Computed values

crystal & space group & theory & heat of formation [eV/atom] \\
\hline
trigonal manganese cadmium phosphide Mn$_{2}$CdP$_{2}$ & P-3m1, #164 & r2SCAN & -0.4 \\
hexagonal beryllium rhodium nitride Be$_{3}$RhN$_{3}$ & P6$_{3}$/mmc, #194 & r2SCAN & -0.6 \\
Ti5Ni3 & P63/mcm & r2SCAN & -0.3 \\
orthorhombic barium lutetium sulfide BaLu$_{2}$S$_{4}$ & Pnma, #62 & r²SCANh & -2.5 \\
ZnNH & Pmn21 & r2SCAN & -0.2 \\
monoclinic SiH$_{3}$Br & P2$_{1}$/c, #14 & r²SCAN+rVV10 & -0.2 \\
NaMgSb & F-43m & r²SCAN+rVV10 & -0.6 \\
BaZrSe3 & Pm-3m & r²SCAN+rVV10 & -1.9 \\